Simulation summary

crystal & case & functional & remark & result \\
\hline
bare GaP(110) & reaction N (adatom) + P (top layer) → N (top layer) + P (adatom) (incorporation of an adatom), surface supercell of 1.25 nm² & r2SCAN+rVV10 & includes a rearrangement of the surface & average N–host bond length for N in the top layer 1.87 Å \\
bare InP(110) & reaction N (adatom) + P (top layer) → N (top layer) + P (adatom) (incorporation of an adatom), surface supercell of 1.47 nm² & r2SCAN+rVV10 & - & mean length of the bonds between the nitrogen adatom and neighbouring substrate atoms 1.83 Å \\
H-covered Ge(110) & neutral N atom on Ge's site, surface supercell of 1.36 nm² & r2SCAN+rVV10 & - & bond-averaged d(N–host) for N in the surface atomic layer 2.05 Å; bond length averaged over all bonds from a second-atomic-layer N atom to the host lattice 2.09 Å; average N–host bond length for N in the third atomic layer 2.12 Å; average N–host bond length in the fourth layer 2.12 Å; average bond length between a N atom in the sixth atomic layer and its host neighbors 2.13 Å; mean host–N bond length for substitutional N in the top atomic layer, minus that site's H 1.92 Å \\